formula, system, method, remark, result
H3PO4-mediated Si–O bond scission in the SiO2 model cluster Si(OSiH3)F2-OSiH3 in water, "no further explicit waters, etchant at 1 mol/L, an alternative to the lowest path found, associative path", PBE0-D3(BJ)/SMD//B3LYP-D4, this method missed its lab check, Gibbs free energy barrier at 25 °C (largest rise from the reactants or any preceding minimum) 65.6 kJ mol⁻¹
Si–O bond hydrolysis of Si(OH)F2-OH in water, "3 further explicit waters, in pure water, associative path", ωB97M-V/SMD//B3LYP-D4, this method missed its lab check, Gibbs free energy barrier at 25 °C (largest rise from the reactants or any preceding minimum) 29.2 kJ mol⁻¹; common logarithm of the transition-state theory (TST) rate per bond per second in pure water at 25 °C 7.7
the aqueous oxidation of the Ge-Si bond of Ge(SiH3)2(OH)-SiH3 (a cluster model of SiGe) by ClO⁻, "3 further explicit waters, etchant at 1 mol/L, multistep oxidation", ωB97M-V/SMD//B3LYP-D4, "this method missed its lab check; only the oxidant's O transfer was searched, and its Cl transfer may be much faster; ωB97M-V's barriers for Ge and SiGe are far above those from measured etch rates", Gibbs free energy barrier at 25 °C (largest rise from the reactants or any preceding minimum) 38.8 kJ mol⁻¹; log10(k_Eyring/s⁻¹) per bond at 25 °C with 1 mol/L etchant 6.0; log_10 of the per-bond second-order Eyring rate constant (M⁻¹ s⁻¹) at 25 °C in the dilute limit 6.0
the aqueous oxidation of the Si-H bond of SiH2(GeH3)-H (a cluster model of SiGe) by H2O2 with HF, "3 further explicit waters, etchant at 1 mol/L, its parts already together, multistep oxidation", r2SCAN-D4/SMD//B3LYP-D4, this method missed its lab check, "Gibbs free energy barrier at 25 °C (largest rise from the reactants or any preceding minimum) 100.1 kJ mol⁻¹; log10 k (Eyring, per bond, k in s⁻¹, 25 °C, 1 M preassociated etchant) -4.7"
aqueous oxidation of the Si-Sb bond of SiH2(OH)-SbH2 (a cluster model of antimony-doped silicon) by H2O2 with NH3, "3 further explicit waters, etchant at 1 mol/L, its parts already together, multistep oxidation", PBE0-D3(BJ)/SMD//B3LYP-D4, this method missed its lab check, "Gibbs free energy barrier at 25 °C (largest rise from the reactants or any preceding minimum) 52.3 kJ mol⁻¹; log10 k (Eyring, per bond, k in s⁻¹, 25 °C, 1 M preassociated etchant) 3.6"
neutral aqueous hydrolysis of SiH(OH)2-H at the Si–H bond, "3 further explicit waters, in pure water, associative path", PBE0-D3(BJ)/SMD//B3LYP-D4, this method missed its lab check, Gibbs free energy barrier at 25 °C (largest rise from the reactants or any preceding minimum) 91.0 kJ mol⁻¹; common logarithm of the transition-state theory (TST) rate per bond per second in pure water at 25 °C -3.1
"cleavage of the gallium-nitrogen (Ga-N) bond of the GaN model cluster GaCl2(H2O)-NHGa(OH)2(H2O) by H2O2 in water, the O-O bond of H2O2 remaining whole", "3 further explicit waters, etchant at 1 mol/L, a path on which the metal first binds the new group", PBE0-D3(BJ)/SMD//B3LYP-D4, "this method missed its lab check; the metal has fewer neighbors than in many solids, so may react far more easily than its film; the metal may hold too few waters; ωB97M-V's barriers on metals are below measured ones; forms with a further bridge, which can be much lower, were left out", Gibbs free energy barrier at 25 °C (largest rise from the reactants or any preceding minimum) 83.1 kJ mol⁻¹; log10(k_Eyring/s⁻¹) per bond at 25 °C with 1 mol/L etchant -1.8
the aqueous cleavage of the Ge-O bond of Ge(GeH3)2(OH)-OGeH3 (a cluster model of germanium's native oxide) by HF with H3O⁺, "3 further explicit waters, etchant at 1 mol/L, its parts already together, direct path with no adduct", LC-ωPBE-D3(BJ)/SMD//B3LYP-D4, this method missed its lab check; a lower path may exist, "overall free-energy barrier ΔG‡ (25 °C, largest climb from the reactants or any earlier minimum, even an off-pathway one) 20.1 kJ mol⁻¹; log10 k (Eyring, per bond, k in s⁻¹, 25 °C, 1 M preassociated etchant) 9.3"
aqueous cleavage of the Ge-O bond of Ge(GeH3)(OH)2-OGeH3 (a cluster model of germanium's native oxide) by water, "3 further explicit waters, in pure water, associative path", r2SCAN-D4/SMD//B3LYP-D4, this method missed its lab check, Gibbs free energy barrier at 25 °C (largest rise from the reactants or any preceding minimum) 74.3 kJ mol⁻¹; common logarithm of the transition-state theory (TST) rate per bond per second in pure water at 25 °C -0.2
neutral Ge–O bond hydrolysis in Ge(OH)3–OGe(OH)3 (GeO2 cluster model) in water, "no further explicit waters, etchant at 1 mol/L, an alternative to the lowest path found, associative path", ωB97M-V/C-PCM//B3LYP-D4, this method missed its lab check, Gibbs free energy barrier at 25 °C (largest rise from the reactants or any preceding minimum) 108.5 kJ mol⁻¹
"cluster-model (Si10, H-capped, (100)-like) edge SiF2-Si bond under oxidation by H2O2 with HCl in aqueous solution", "3 further explicit waters, etchant at 1 mol/L, its parts already together, multistep oxidation", PBE0-D3(BJ)/SMD//B3LYP-D4, this method missed its lab check, "Gibbs free energy barrier at 25 °C (largest rise from the reactants or any preceding minimum) 71.3 kJ mol⁻¹; log10 k (Eyring, per bond, k in s⁻¹, 25 °C, 1 M preassociated etchant) 0.3"
F⁻ attack on SiF3-CH2Si(OH)3 (a cluster representing SiC or SiCO) with Si–C cleavage in water, "3 further explicit waters, etchant at 1 mol/L, associative path", r2SCAN-D4/SMD//B3LYP-D4, this method missed its lab check, "overall free-energy barrier ΔG‡ (25 °C, largest climb from the reactants or any earlier minimum, even an off-pathway one) 108.6 kJ mol⁻¹; log10(k_Eyring/s⁻¹) per bond at 25 °C with 1 mol/L etchant -6.2"